DFT results

| Crystal | Functional | d(Al_ads–Cu_surf), shortest [Å] | Shortest Al(adsorbate)–Al(surface) bond length [Å] | d(C_ads–Al_surf), shortest [Å] | Longest intra-adsorbate Al-C bond length [Å] | d_max(C-C) within the adsorbate [Å] |
|---|---|---|---|---|---|---|
| Al(C2H5)2Cp adsorbed on Al/Cu-terminated θ-CuAl2(101) | rev-vdW-DF2 | 2.51 | 2.98 | 2.19 | 2.35 | 1.53 |